Computed values

| Compound | Space group | Case | experimental value | Method | Result |
|---|---|---|---|---|---|
| CuFe$_{5}$O$_{8}$ | F$\bar{4}$3m | - | - | r2SCAN+U | incompressibility 183 GPa |
| AuSe$_{3}$V | Cmcm | - | - | r2SCAN+rVV10 | theoretical density 8.24 g/cm³; decomposition energy ΔE$_{d}$ (compound minus competing phases) 149 meV/atom; cohesive energy (E$_{coh}$) 3.77 eV per atom; D(E$_{F}$) 0.10 per eV per atom |
| Cl$_{6}$MoNi | R$\bar{3}$ | - | - | r2SCAN+U+rVV10 | theoretical density 3.61 g/cm³; decomposition energy ΔE$_{d}$ (compound minus competing phases) 59 meV/atom |
| LiNi$_{3}$O$_{4}$ | Cmmm | - | - | HSE06 | computed direct gap E$_{g}$^dir 2.12 eV; theoretical density 5.86 g/cm³; decomposition energy ΔE$_{d}$ (compound minus competing phases) 15 meV/atom |
| Ag$_{4}$As$_{3}$Zr | R$\bar{3}$m | - | - | r2SCAN+rVV10 | formation energy from the elements -0.2 eV per atom |
| HgI$_{6}$W | P$\bar{1}$ | - | - | r2SCAN+rVV10 | theoretical density 6.07 g/cm³; decomposition energy ΔE$_{d}$ (compound minus competing phases) 23 meV/atom; cohesive energy (E$_{coh}$) 2.42 eV per atom |
| MgIn2GeO6 | R3 | - | - | r2SCAN+U | computed electronic band gap 2.8 eV |
| Li$_{6}$Te$_{9}$Ti$_{4}$ | P$\bar{3}$m1 | - | - | r2SCAN | computed direct gap E$_{g}$^dir 0.24 eV |
| Mo$_{4}$O$_{27}$Tc$_{6}$ | P$\bar{3}$m1 | - | - | r2SCAN+U | net magnetization 0.1 μB per atom |
| Nd$_{2}$Pd$_{3}$Sb$_{4}$ | Pnma | - | - | r2SCAN+rVV10 | formation energy from the elements -0.9 eV per atom |
| Ti3SiO6 | Pca21 | - | - | r2SCAN+U | maximum local moment m$_{max}$ 0.87 μ_B; saturation magnetization 0.00 T |
| GaLaMgTe$_{4}$ | I$\bar{4}$ | - | - | r2SCAN | r2SCAN high-frequency relative permittivity 9.10 |
| CO$_{4}$Ti | Imma | - | - | r2SCAN+rVV10 | net magnetization 0.0 μB per atom |
| CaZnHf2N4 | Cm | - | - | r2SCAN | theoretical density 8.62 g/cm³; cohesive energy (E$_{coh}$) 5.91 eV per atom |
| Ag$_{3}$AlGe$_{2}$ | Imma | - | - | r2SCAN | net magnetization 0.0 μB per atom |
| α-PbO | P4/nmm | - | band gap 1.9 eV (tetragonal, indirect) | HSE06 | computed electronic band gap 1.9 eV |
| CuS$_{2}$Y | P2$_{1}$/c | - | - | r2SCAN | formation energy from the elements -1.6 eV per atom |
| Al3Si4Sb3 | P1 | - | - | r2SCAN+rVV10 | theoretical density 3.61 g/cm³; decomposition energy ΔE$_{d}$ (compound minus competing phases) 44 meV/atom; cohesive energy (E$_{coh}$) 3.99 eV per atom |
| Sb2O3 | Fd-3m | no spin | Sb2O3 (phase not stated): cohesive energy 4.14 eV per atom (heats of formation); Sb2O3 (senarmontite, Fd-3m): density 5.58 g/cm³ | r2SCAN+rVV10 | theoretical density 5.67 g/cm³; cohesive energy (E$_{coh}$) 4.27 eV per atom |
| NiO$_{6}$SnZr | P2$_{1}$/c | - | - | r2SCAN+U+rVV10 | atomic volume 11 Å³/atom |
| Ir$_{2}$O$_{6}$Si | Pnma | non-spin-polarized | - | r2SCAN | atomic volume 10 Å³/atom |
| MoO$_{7}$Zr$_{2}$ | P$\bar{1}$ | - | - | r2SCAN+rVV10 | formation energy from the elements -3.1 eV per atom |
| orthorhombic NbO$_{5}$P | - | - | - | a fit to the RPA's screening (on r2SCAN's bands) | inverse screening length 1.24 Å⁻¹ |
| GaPa$_{2}$Tc | Fm$\bar{3}$m | - | - | r2SCAN | atomic volume 21 Å³/atom |